stannite SnZnCu2Se4, substitutional Ge impurity at the Se site, 6.25% Ge substitution; r²SCAN+D3(BJ)-ATM; calculated E_gap (HOMO-LUMO): 0.000 eV
1T-HfSe2 (P-3m1, no. 164), substitutional Ru impurity at the Hf site, 25% Ru substitution; hybrid DFT (HSE06) (remark: doubtful: the k-mesh, or the interpolation on it, may be too coarse); calculated E_gap (HOMO-LUMO): 0.071 eV
AlVSc2O6 (R3, no. 146); hybrid DFT (HSE06); calculated E_gap (HOMO-LUMO): 3.039 eV; max. atomic spin moment ms: 1.623 Bohr magnetons
stannite ZnCu2SiSe4, substitutional In impurity at the Zn site, 1 out of 4; DFT-PBEsol; calculated E_gap (HOMO-LUMO): 0.000 eV
PdHfSi (Pnma, no. 62); SCAN+rVV10; calculated E_gap (HOMO-LUMO): 0.000 eV
MoYN3 (Cmcm, no. 63), substitutional S impurity at the N site (3-fold site), 16.7% S substitution; hybrid DFT (HSE06); calculated E_gap (HOMO-LUMO): 0.000 eV
Hf3N2O3 (Cm, no. 8), substitutional Se impurity at the N site (site 1 of 4), 1 out of 8; hybrid DFT (HSE06); calculated E_gap (HOMO-LUMO): 1.271 eV; total magnetic moment per cell: 1 Bohr magnetons; max. atomic spin moment ms: 0.167 Bohr magnetons
inverse perovskite InTi3N, substitutional Bi impurity at the In site, 1 out of 8; SOGGA (remark: doubtful: the moment doesn't fit the electron count, so bands are partly filled on this k-mesh); calculated E_gap (HOMO-LUMO): 0.000 eV
Zn2SnCdTe4 (I-4, no. 82), substitutional In impurity at the Cd site, 1 out of 4; r²SCAN+rVV10 (remark: doubtful: the moment doesn't fit the electron count, so bands are partly filled on this k-mesh); calculated E_gap (HOMO-LUMO): 0.000 eV
Zn3Mg5O8 (I4/mmm, no. 139), substitutional Cu impurity at the Mg site (site 2 of 2), 1 out of 10; HISS; calculated E_gap (HOMO-LUMO): 4.098 eV; total magnetic moment per cell: 1 Bohr magnetons; max. atomic spin moment ms: 0.780 Bohr magnetons
La2Si2O7 (P1, no. 1), substitutional P impurity at the O site (site 1 of 14), 1 out of 28; DD-r²SCANH; calculated E_gap (HOMO-LUMO): 3.377 eV; total magnetic moment per cell: 1 Bohr magnetons; max. atomic spin moment ms: 0.367 Bohr magnetons
rock-salt PbPo, neutral Po on the Pb site, supercell of 32 atoms; BEEF-vdW; calculated E_gap (HOMO-LUMO): 0.000 eV
Ca4PBr5 (C2/m, no. 12), substitutional Ge impurity at the P site, 1 out of 4; DFT-PBEsol; calculated E_gap (HOMO-LUMO): 0.354 eV
GeO (Pca21, no. 29), substitutional P impurity at the O site, 1 out of 16; LC-ωPBE; calculated E_gap (HOMO-LUMO): 5.340 eV; total magnetic moment per cell: 1 Bohr magnetons; max. atomic spin moment ms: 0.276 Bohr magnetons
K5PtAuO2 (P4/mmm); DFT (r2SCAN); calculated E_gap (HOMO-LUMO): 0.082 eV
GeAs2Te4 (R-3m), Mn substituting for Te (3-fold site), 1 in 16; DFT (LDA) (remark: doubtful: the moment doesn't fit the electron count, so bands are partly filled on this k-mesh); calculated E_gap (HOMO-LUMO): 0.000 eV